Within DFT-PBEsol, HfZrGeSiO8 (I-4) is found to have a V/N of 10.0 Å^3/atom. Within PBEsol+D3(BJ), ZnSe (1 1 0) (12.0 Å thick film) is found to have a surface energy per unit area of 0.74 J/m^2. In the lab, the (110) surface of ZnSe (F-43m) shows a surface energy of 0.6 J/m² ((110) face, fracture energy, fracture experiments).